Formula & Symmetry & System & Functional & Remark & Result \\
\hline
vanadium monoselenide (VSe) & P6$_{3}$/mmc, no. 194 & +1% uniaxial strain along [0001] & r2SCAN & not the ground state; without LO-TO splitting & maximum zone-center phonon frequency (no LO-TO splitting) 249 1/cm \\
InSbS$_{3}$ & C2/m, no. 12 & - & r2SCAN+rVV10 & - & electron effective mass 0.45 m_0 \\
La$_{4}$AlGa$_{3}$ & Cm, no. 8 & +1% biaxial strain in the (001) plane & HSE06 & - & computed bandgap energy 0.00 eV \\
TaW$_{2}$Nb & Pm, no. 6 & - & r2SCAN+SOC & - & ΔH$_{f}$ -0.04 eV atom⁻¹ \\
Ba2LaZrO6 & C2/m & -2.4% uniaxial strain along [010], other dimensions held & optB88-vdW & - & computed bandgap energy 0.00 eV \\
Mg$_{3}$Zn$_{4}$O$_{7}$ & R3m, no. 160 & +2% biaxial strain in the (0001) plane & r2SCAN & - & cell volume per atom 12.1 Å³/atom \\
NaLi$_{2}$PBr$_{6}$ & R$\bar{3}$, no. 148 & - & r2SCAN & doubtful & direction-averaged hole mass m$_{h}$ (harmonic mean) 2.947 m_0 \\
Zr$_{2}$Ir$_{3}$Cd$_{2}$ & R$\bar{3}$m, no. 166 & +1.2% uniaxial strain along [1-100] & r2SCAN & without LO-TO splitting & maximum zone-center phonon frequency (no LO-TO splitting) 200 1/cm \\
Ir$_{2}$CuNiAl$_{4}$ & C222, no. 21 & - & r2SCAN & - & ΔH$_{f}$ -0.75 eV atom⁻¹ \\
AgSr2LaSe4 & P2/m & - & PBEsol & - & shear sound speed (polycrystalline) 2.011 km/s; θ$_{D}$^el 221.7 K \\
manganese sulfide (MnS) & I$\bar{4}$m2, no. 119 & - & r2SCAN & - & magnetic moment per atom 0.00 μB/atom \\
In$_{2}$Al$_{2}$NSb$_{3}$ & Amm2, no. 38 & - & HSE06 & doubtful: the gap is so narrow that the bands may be inverted & electron effective mass 0.40 m_0 \\